Simulation summary

According to r2SCAN+rVV10//rev-vdW-DF2, ring opening of adsorbed cyclo[CCHCHCHCHCH] to CHCHCHCCHCH* on Ru(101̄1) (remark: the same calculation in rev-vdW-DF2 missed its lab check) has a forward activation barrier from the adsorbed reactant of 1.10 eV.
According to rev-vdW-DF2, AlH₂Cl* → AlH₂* + Cl* on the Al-terminated θ-CuAl₂(001) surface (remark: this method missed its lab check) has a forward activation barrier from the adsorbed reactant of 0.25 eV and an energy of the activated complex relative to the reactant in the gas phase of -1.51 eV.
According to rev-vdW-DF2, the reaction CH3C* → CH2C* + H* on Si-terminated TaSi2(10-12) (remark: this method missed its lab check) has a forward activation barrier from the adsorbed reactant of 0.84 eV.
According to RPBE//rev-vdW-DF2, H abstraction from adsorbed cyclo[CH(CH₂CH₃)CH₂CH₂CH₂CH₂] giving adsorbed cyclo[C(CH₂CH₃)CH₂CH₂CH₂CH₂] and adsorbed H on Ru/Si-terminated CsCl-type RuSi(110) (remark: the reactant is unbound in this method, so this means little) has a forward activation barrier from the adsorbed reactant of 1.78 eV.
According to RPBE//rev-vdW-DF2, dissociation of adsorbed SiBrCl into SiBr* and Cl* on Si-terminated NbSi₂(101̄2) has a forward activation barrier from the adsorbed reactant of 0.30 eV.
According to RPBE//rev-vdW-DF2, the reaction SiHF3* → SiHF2* + F* on W(110) (remark: it probably has a faster way to split; the saddle is mainly another motion than the bond's breaking; the reactant is unbound in this method, so this means little) has a forward activation barrier from the adsorbed reactant of 0.62 eV.
According to RPBE//rev-vdW-DF2, splitting of chemisorbed Si₃H₈ into adsorbed SiH₃SiH₂SiH₂ and a hydrogen adatom on Si-terminated WSi₂(112) with the tetragonal structure (remark: the reactant is unbound in this method, so this means little) has a forward activation barrier from the adsorbed reactant of 0.42 eV.
At the r2SCAN+rVV10//rev-vdW-DF2 level, dissociation of adsorbed CHNH into adsorbed CNH and an adsorbed H atom on Al-terminated γ-TiAl(110) (remark: the same calculation in rev-vdW-DF2 missed its lab check; the slab's lower magnetic state isn't used) shows a forward activation barrier from the adsorbed reactant of 0.28 eV.
According to RPBE//rev-vdW-DF2, the reaction NiCp(NO)* → Ni(NO)* + (Cp)* on Ni/Si-terminated NiSi(111) (remark: DFT didn't follow the whole path) has a forward activation barrier from the adsorbed reactant of 1.53 eV and an energy of the activated complex relative to the reactant in the gas phase of 0.20 eV.
At the RPBE//rev-vdW-DF2 level, the reaction HCl* → Cl* + H* on Si-terminated TiSi(210) (axes b < c < a) (remark: the saddle is mainly another motion than the bond's breaking) shows a forward activation barrier from the adsorbed reactant of 0.00 eV and an energy of the activated complex relative to the reactant in the gas phase of -0.07 eV.
According to optB88-vdW//rev-vdW-DF2, Rh(CH₂CHCHCH₂)(a) → Rh(a) + CH₂CHCHCH₂(a) on the (211) face of rhodium (remark: the same calculation in rev-vdW-DF2 missed its lab check; the saddle is mainly another motion than the bond's breaking) has a forward activation barrier from the adsorbed reactant of 0.37 eV.
At the optB88-vdW//rev-vdW-DF2 level, dissociation of adsorbed SiF₂CH₃ into SiFCH₃* and F* on Si-terminated Mo₃Si(110) (remark: the same calculation in rev-vdW-DF2 missed its lab check) shows a forward activation barrier from the adsorbed reactant of 0.36 eV.
At the r2SCAN+rVV10//rev-vdW-DF2 level, the decomposition of surface-bound CH₃NHCHC to surface-bound CH₂NHCHC and hydrogen adatom on Ni(111) (remark: the same calculation in rev-vdW-DF2 missed its lab check) shows a forward activation barrier from the adsorbed reactant of 0.97 eV.
According to optB88-vdW//rev-vdW-DF2, ring opening of adsorbed cyclo[C(CH₃)(O)CHCHCHCH] to CH₃C(O)CHCHCHCH* on Ir(211) (remark: the same calculation in rev-vdW-DF2 missed its lab check) has a forward activation barrier from the adsorbed reactant of 1.06 eV.
According to RPBE//rev-vdW-DF2, the surface step AlH₃(N(CH₃)₃)* → AlH₂(N(CH₃)₃)* + H* on the Al-terminated RuAl(100) surface has a forward activation barrier from the adsorbed reactant of 0.84 eV and an energy of the activated complex relative to the reactant in the gas phase of -0.44 eV.
At the optB88-vdW//rev-vdW-DF2 level, the elementary step *SiI₂N(C(CH₃)(NCH(CH₃)₂))(CH(CH₃)₂) → *SiI₂ + *iPr-amd on the Si termination of NiSi₂(111) (iPr-amd: N,N'-diisopropylacetamidinate) (remark: the same calculation in rev-vdW-DF2 missed its lab check; a reactant or product has no intact minimum; further bonds break past the saddle) shows a forward activation barrier from the adsorbed reactant of 0.72 eV.